Calculated properties

TaMnSi (#157) | PBEsol | DOS within ~0.4 eV of E_F: 0.685 states/eV per atom | spin polarization near E_F: 17.33 % | largest on-site spin moment: 0.663 μB
Cs5Sr2BiSb2 (#107) | PBE | ω_max(Γ) of the simulation cell: 109.8 cm⁻¹ | mixing energy relative to Cs5Sr2Sb3 and Cs5Sr2Bi3 in the I4/mmm structure: 5.857 meV atom⁻¹